Cu/Cu(100) (T = 300 K, F = 0.02 ML/s) | PBE barriers and bonds in kinetic Monte Carlo | log₁₀ of the nucleation density in islands/cm² 12.77 | uncoated seed fraction at a nominal thickness of 1 ML 10.1 %
CaAcSi (P63/mmc), (10-11) face | r²SCAN | specific surface energy 0.69 J m⁻²
LiInSe2 (R-3m) | HSE | theoretical minimum direct band gap 1.87 eV; vs experiment: LiInSe2 (Pna21): band gap 2.86 eV
NbC/AlN/GaN heterostructure with a 14-monolayer AlN barrier under −2% strain | PBE (remark: planes in order from the GaN) | ns 19.7 10¹²/cm² | ⟨ΦB⟩ 1.88 eV | minimum buckling height of the nitride planes 0.61 angstrom | depth of the confined electron gas 12.2 angstrom | subband splitting ΔE 0.333 eV
CsZnP (P63/mmc) | HSE | theoretical bandgap 1.08 eV
PbFCl-type LaSeF (P4/nmm) | r2SCAN+rVV10 | net magnetization 0.00 μB/atom
SnO, doped with 10^18.8 cm⁻³ Na, grown at 550 °C with anion share 1 | r2SCAN (remark: an upper limit) | base-10 logarithm of the compensating charge per cubic centimeter 12
TlHf2AsTe2 (P-3m1), face: (0 0 1) | BEEF-vdW, with faces that a learned potential relaxed and DFT didn't | formation energy of a 5 nm nanoparticle from MLIP-relaxed slabs (no DFT relaxation) -0.570 eV per atom
Tl2Hg3Cl12 (P2/m) | HSE06+D3 | formation energy from the elements -0.79 eV per atom
Ba2Pd2In (C2/c), (100) face | r²SCAN | E_vac − EF 2.19 eV
Cu2BeI4 (I41/a) | r2SCAN+rVV10 | theoretical minimum direct band gap 3.06 eV
YCuSe2 (P21/c), interstitial H | the study of a defect (r2SCAN, against HSE06's band edges) | formation energy of the defect with the Fermi level at mid-gap, under growth conditions that favour it 1.80 eV | formation energy of H_i⁺ at the VBM relative to H2 gas 1.06 eV
AgAuBe68 (P3) | r²SCAN | formation energy from the elements 0.02 eV per atom
SnS:Na (N_Na = 10^20 cm⁻³, T_growth = 700 °C, anion share = 1) | r2SCAN (remark: in holes, at the solubility limit) | log10 of the doping limit in cm⁻³ 20.74
KCaP (Pnma) | r2SCAN+U, at the ground state's structure | estimated 5d level depth (EC − E_5d) of divalent europium 0.38 eV
Ca4LaO5 (I4/m), (310) face | r²SCAN | specific surface energy 0.62 J m⁻²
2H-MoS2 | r2SCAN+D4 | formation energy from the elements -0.99 eV per atom; vs experiment: formation enthalpy -65.8 kcal/mol (298 K)
ErFe2B2 (I4/mmm), ISPIN = 1 | r²SCAN | formation energy from the elements -0.29 eV per atom
Ge, doped with 10^20.3 cm⁻³ Ga, grown at 700 °C | r2SCAN (remark: an upper limit) | base-10 logarithm of the compensating charge per cubic centimeter 12
Ta3Ni4Sn4 (I-42m) | r²SCAN | net magnetization 0.00 μB/atom
CrB-type VB (Cmcm) | GGA-PBE | net magnetization 0.00 μB/atom
ZrSe3 (P21/m) | vdW-DF-cx | formation energy from the elements -1.10 eV per atom
Sc3Si5–Si junction (Ge fraction 3/3 in atomic layer 1, doping density N = 2.5 × 10²⁰ cm⁻³) | LDA | electron barrier height -0.0741 eV | interfacial separation energy 2.87 J m⁻² | depth of the Fermi level in the slab's own bands 0.074 eV | log₁₀ ρc,p -8.30 Ω cm²
BaAs4O6S (P6/mmm) | optB86b-vdW | formation energy from the elements -1.49 eV per atom